DFT results

With DFT-PBEsol, we obtain for the band of the antisymmetric N-H stretch of weakly hydrogen-bonded NH2 bonded to Hf and Si (one mode per cell) at the reacting site before the step N-H* + N-HfCl3* → (N)2HfCl2* + HCl (earlier: HfCl4 binds at N-H and loses Cl as HCl) on β-Si3N4(0001) with 6.0 NH2 and 6.0 NH per nm² (1.5 nm² cell) (remark: not checked against measurements; rough, from few k-points) an infrared intensity (per cell, summed over both in-plane directions) of 140 km/mol.
Calculations on the band of the rock of PH2 bonded to Ge (one mode per cell) at the reacting site after the step PH3(g) → PH2* + H* (at the two atoms of one dimer (bare Ge and bare Ge)) on clean, 2×1-reconstructed (001) face of silicon (2.4 nm² surface cell) with r2SCAN+rVV10 (remark: not checked against measurements; the product may have lower forms) yield an infrared intensity (per cell, field normal to the surface) of 1.4 km/mol.
Calculations on the band of the umbrella of CH3 bonded to N (mixed with the antisymmetric deformation of CH3 bonded to N; 7 modes per cell) at the reacting site after the step Hf(NMe2)4 → Hf(NMe2)3* + NMe2* on clean Ir(111) (1.0 nm² surface cell) with rev-vdW-DF2 (remark: not checked against measurements; the product may have lower forms) yield an infrared intensity (per cell, field normal to the surface) of 2.1 km/mol.
With rev-vdW-DF2, we obtain for the band of the bend of OH bonded to Hf and Si (one mode per cell) at the reacting site before the step O-HfI3* + NH3 → O-HfI2(NH2)* + HI (earlier: HfI4 binds at O-H and loses I as HI) on (101)-oriented alpha-cristobalite SiO2 with 4.9 Q3 Si-OH surface sites per nm² (1.6 nm² surface cell) (remark: not checked against measurements) an infrared intensity (per cell, field normal to the surface) of 82 km/mol.
With DFT-PBEsol, we obtain for the band of the bend of CH bonded to two C and Ru (the 6th highest in wavenumber of 6 such; 3 modes per cell) at the reacting site after the step RuCp2 → Ru(C5H5)* + C5H5* on clean W(110) (1.1 nm² surface cell) (remark: not checked against measurements; the product may have lower forms) an infrared intensity (per cell, field normal to the surface) of 50 km/mol.
With r2SCAN+rVV10, we obtain for the band of the symmetric N-C stretch of CH3 bonded to N (one mode per cell) at the reacting site before the step O-H* + O-SiMe2(NMe2)* → (O)2SiMe2* + HNMe2 (earlier: SiMe2(NMe2)2 binds at O-H and loses NMe2 as HNMe2) on a-InGaZnO4 terminated by OH at an areal density of 6.9 nm⁻² (1.2 nm² surface cell) (remark: not checked against measurements; one small patch, and a learned potential made the glass) an infrared intensity (per cell, field normal to the surface) of 12 km/mol.
Calculations on the band of the umbrella of CH3 bonded to three Ru (2 modes per cell) at the reacting site before the step AlMe2* → AlMe* + Me* (earlier: AlMe3 monomer dissociates at its bond to Me) on bare Ru(0001) (1.0 nm² cell) with DFT-PBEsol (remark: not checked against measurements; one Me had left the Al atom beforehand, which the equation doesn't show; other bonds also changed, which the equation doesn't show) yield an infrared intensity (per cell, field normal to the surface) of 29 km/mol.
With rev-vdW-DF2, we obtain for the band of the O-H stretch of hydrogen-bonded OH bonded to two Zr (one mode per cell) at the reacting site after the step O-H* + HfCl4 → O-HfCl3* + HCl on hydroxylated monoclinic ZrO2(001), with 7.5 bridging OH per nm² (1.1 nm² cell) (remark: not checked against measurements; the product may have lower forms) an infrared intensity (per cell, field normal to the surface) of 1.5 km/mol.
Calculations on the band of the rock of CH2 bonded to C and N (mixed with the rock of CH3 bonded to C; the lower in wavenumber of 2 such; 2 modes per cell) at the reacting site after the step O-H* + Hf(NEtMe)4 → O-Hf(NEtMe)3* + HNEtMe on Ge(100)-(2×1) with coadsorbed OH and H (one pair per dimer, all OH along one edge of the dimer row) (1.3 nm² surface cell) with DFT-PBEsol (remark: not checked against measurements; the product may have lower forms) yield an infrared intensity (per cell, field normal to the surface) of 2.1 km/mol.
Calculations on the band of the rock of CH3 bonded to Al (the lower in wavenumber of 2 such; one mode per cell) at the reacting site after the step AlMe2(OiPr) → AlMe(OiPr)* + Me* on clean Mo(110) (1.1 nm² surface cell) with DFT-PBEsol (remark: not checked against measurements; the product may have lower forms) yield an infrared intensity (per cell, field normal to the surface) of 0.0 km/mol.
With r2SCAN+rVV10, we obtain for the band of the skeletal bend at CH bonded to two C and Co (the higher in wavenumber of 2 such; 2 modes per cell) at the reacting site after the step aniline → NHPh* + H* (aniline dissociates at a bond to H) on clean Co(0001) (0.8 nm² surface cell) (remark: not checked against measurements; the product may have lower forms) an infrared intensity (per cell, field normal to the surface) of 0.5 km/mol.
With DFT-PBEsol, we obtain for the band of the bend of OH bonded to two Hf (the higher in wavenumber of 2 such; 2 modes per cell) at the reacting site before the step O-H* + Si2Cl6 → O-Si(SiCl3)Cl2* + HCl (SiCl3 = trichlorosilyl) on HfO2(-111) (monoclinic, hydroxylated, terminal OH 2.3/nm², bridging OH 2.3/nm²) (1.3 nm² surface cell) (remark: not checked against measurements) an infrared intensity (per cell, field normal to the surface) of 0.7 km/mol.
With DFT-PBEsol, we obtain for the band of the O-H stretch of OH bonded to three La (2 modes per cell) at the reacting site before the step O-H* + SiMe3(NMe2) → O-SiMe3* + HNMe2 on hydroxylated hexagonal La2O3(0001) surface with 10.0 OH/nm² (1.2 nm² surface cell) (remark: not checked against measurements; one of several forms of this termination; rough, from few k-points) an infrared intensity (per cell, summed over both in-plane directions) of 0.8 km/mol.
Calculations on the band of the bend of NH bonded to three Ga (the lower in wavenumber of 2 such; one mode per cell) at the reacting site before the step N-H* + SiMe3(NMe2) → N-SiMe3* + HNMe2 on NH2/H-terminated GaN(10-10) (one NH2 on each surface Ga, one H on each surface N) (1.0 nm² surface cell) with DFT-PBEsol (remark: not checked against measurements) yield an infrared intensity (per cell, field normal to the surface) of 0.1 km/mol.
Calculations on the band of the symmetric C-H stretch of CH3 bonded to C (3 modes per cell) at the reacting site after the step Si-H* + Hf(NEtMe)4 → Si-Hf(NEtMe)3* + HNEtMe on Si0.5Ge0.5(100)-(2×1), with one H on each dimer atom (1.2 nm² cell) with r2SCAN+rVV10 (remark: not checked against measurements; one random arrangement of the alloy; the product may have lower forms) yield an infrared intensity (per cell, field normal to the surface) of 16 km/mol.
Calculations on the band of the antisymmetric Si-C stretch of CH3 bonded to Si (one mode per cell) at the reacting site after the step O-H* + O-SiMe2(NMe2)* → (O)2SiMe2* + HNMe2 (earlier: SiMe2(NMe2)2 binds at O-H and loses NMe2 as HNMe2) on hydroxylated α-Al2O3(0001), with 15.3 bridging OH per nm² (1.4 nm² cell) with rev-vdW-DF2 (remark: not checked against measurements; the product may have lower forms) yield an infrared intensity (per cell, field normal to the surface) of 0.0 km/mol.
Calculations on the band of the symmetric P-H stretch of PH2 bonded to P (one mode per cell) at the reacting site after the step PH3(g) + H* → PH2* + H2(g) (at a surface P atom; with one H on each dimer) on H-covered In0.5Ga0.5P(001)-2×2 (1.3 nm² cell) with DFT-PBEsol (remark: not checked against measurements; the product may have lower forms) yield an infrared intensity (per cell, field normal to the surface) of 5.9 km/mol.
With rev-vdW-DF2, we obtain for the band of the Mo-O stretch of O bonded to Mo and Zn (one mode per cell) at the reacting site after the step MoO2Cl2 → MoO2Cl* + Cl* on bare (10-10) surface of wurtzite ZnO (1.3 nm² surface cell) (remark: not checked against measurements; the product may have lower forms) an infrared intensity (per cell, field normal to the surface) of 1.3 km/mol.